We ran r2SCAN+rVV10 with HSE06 band edges on an YSb(100) contact to LiZnN(100) (remark: this method failed a lab check: a barrier's change between two metals on one substrate) and found that its n-type Schottky barrier height is 1.15 eV and its p-type Schottky barrier height is 0.75 eV.

We ran r2SCAN+rVV10 on a CdCN2(01-12)/BaF2(110) stack and found that its separation work is 0.42 J/m^2, its shortest distance across the interface is 2.25 Å and its interface dipole barrier is 1.06 eV.

When a film of TaNi2Ga on SiGe(001) is calculated with r2SCAN with HSE06 band edges (remark: this method failed its lab check), the n-type Schottky barrier height is 0.69 eV and the p-type Schottky barrier height is 0.34 eV.

We ran r2SCAN+rVV10 on a TiO2(101) [P4_2/mnm]/BaMoO4(101) stack and found that its separation work is 0.85 J/m^2, its shortest distance across the interface is 1.94 Å and its interface dipole barrier is 2.26 eV.

When a Pd4Se(001) contact to Cu2ZnSnS4(100) is calculated with r2SCAN+rVV10 with HSE06 band edges (remark: this method failed a lab check: a barrier's change between two metals on one substrate), the n-type Schottky barrier height is 0.55 eV and the p-type Schottky barrier height is 0.78 eV.

We ran r2SCAN+rVV10 on a TiSi2(010) [Fddd]/PdAs2(111) stack and found that its separation work is 2.54 J/m^2, its shortest distance across the interface is 2.33 Å and its interfacial contact potential is 0.04 eV.

We ran r2SCAN+rVV10 on a PdSe2(001)/Cu2ZnSiTe4(001) stack and found that its separation work is 0.60 J/m^2, its shortest distance across the interface is 2.42 Å and its interface dipole barrier is 0.25 eV.

We ran dielectric-dependent PBE0 on a-Tm2O3 on a 3C-SiC substrate (remark: a learned potential made the glass; this method failed its lab check; 4f levels left out) and found that its calculated band gap of the dielectric is 5.657 eV.

We ran r2SCAN+rVV10 on Al(111) on HfSi(210) (FeB structure) and found that its ideal work of separation (W_sep) is 2.20 J/m^2, its work of adhesion (limited to the metal's work of cohesion) is 2.06 J/m^2, its equilibrium wetting angle θeq is 0 degrees and its interfacial distance is 2.04 Å.

When a film of LaSi on BeTe(001) is calculated with r2SCAN with HSE06 band edges (remark: this method failed a lab check: a barrier's change between two contacts on one III–V crystal; this method failed a lab check: a barrier's change between two nitrides or other such compounds on Si or Ge), the n-type Schottky barrier height is 1.28 eV and the p-type Schottky barrier height is 1.13 eV.

We ran r²SCAN on the interface between largely disordered MoPb and a-HfO2, interfacial oxygen 4.5 nm⁻² (remark: a learned potential made the glass) and found that its vacuum WF of the gate electrode with the dielectric removed is 4.544 eV.

When P-4m2 AlGaAs2(001) [zincblende (100)] on I-42d ZnSnP2(100), fit 2 is calculated with r2SCAN+rVV10 with dielectric-dependent hybrid r2SCAN band edges (remark: not checked against measurements), the valence band offset Ev(AlGaAs2) − Ev(ZnSnP2) is 0.01 eV and the conduction band offset Ec(AlGaAs2) − Ec(ZnSnP2) is 0.08 eV.

When an AlF3(10-14)/AlP(110) stack is calculated with r2SCAN+rVV10, the separation work is 1.00 J/m^2, the shortest distance across the interface is 1.85 Å and the interface dipole barrier is 0.98 eV.

We ran r2SCAN+rVV10 on a PtCoO2(11-20)/Ba2PbO4(001) stack (remark: this method failed a lab check: work of separation) and found that its separation work is 1.79 J/m^2.

When P63/mmc Tm(0001) on P-3m1 Sm2O2Se(01-11) is calculated with r2SCAN+rVV10 (remark: this method failed a lab check: work of separation), the separation work is 1.51 J/m^2.

We ran r2SCAN+rVV10 on the Mo5Si3(101)–Ir(111) interface (remark: this method failed its lab check) and found that its ideal work of separation (W_sep) is 5.23 J/m^2, its work of adhesion (limited to the metal's work of cohesion) is 5.23 J/m^2 and its equilibrium wetting angle θeq is 37 degrees.

We ran r2SCAN+rVV10 with HSE06 band edges on a film of MgF2(100) on MgTa2O6(100) and found that its valence band offset Ev(MgF2) − Ev(MgTa2O6) is -2.46 eV and its conduction band offset Ec(MgF2) − Ec(MgTa2O6) is 2.73 eV.

When a PtSe2(0001)/tetragonal PbTiO3(100) stack is calculated with r2SCAN+rVV10 (remark: this method failed a lab check: work of separation), the separation work is 0.41 J/m^2.

We ran r2SCAN with HSE06 band edges on the interface between Pt3V and a-ZrO2 (remark: a learned potential made the glass; doubtful) and found that its p-type Schottky barrier height is 3.21 eV.

We ran r2SCAN+rVV10 on the Ta-terminated tungsten carbide-type TaN(0001)–Al3Sc(111) interface and found that its interfacial distance is 2.35 Å.

When a film of Si(110) on SiGe(110), lattice match 2 is calculated with HSE (remark: this method missed its lab check), the valence band offset Ev(Si) − Ev(SiGe) is -0.41 eV and the conduction band offset Ec(Si) − Ec(SiGe) is -0.30 eV. As measured, the interface of Si with Si0.5Ge0.5 has a valence band offset of 240 meV (Si0.5Ge0.5's edge is the higher, film, strained, on Si0.75Ge0.25 buffer, error 60 meV, in situ x-ray photoemission) and a conduction band offset of 60 meV (in size, film, 298 K, superlattice layers thicker than critical thickness, approximate, I-V transport).

We ran r²SCAN on the interface between Y3Mo and a-HfO2 (remark: a learned potential made the glass; this method failed a lab check: effective work function on HfO₂) and found that its gate electrode EWF is 3.267 eV.

We ran r2SCAN+rVV10 on Fd-3m LaPt2(111) on Pmn21 Te2SO7(110) (remark: this method failed a lab check: work of separation) and found that its separation work is 3.90 J/m^2.

When the interface between crystalline MgNb and a-HfSiO4, interfacial oxygen 7 nm⁻² is calculated with r2SCAN with HSE06 band edges (remark: a learned potential made the glass; doubtful), the p-type Schottky barrier height is 5.053 eV.